DFT results

According to DFT (PBE), the neutral Ga vacancy (VGa) in ordered Sc₀.₅Ga₀.₅N in R-3m (cell size N_atoms = 28) has a calculated largest gap near EF of 1.685 eV and a calculated HOMO-LUMO gap of 0.000 eV.
According to DFT (PBEsol), a sheet of TiS3 has a calculated largest gap near EF of 0.230 eV and a calculated HOMO-LUMO gap of 0.230 eV.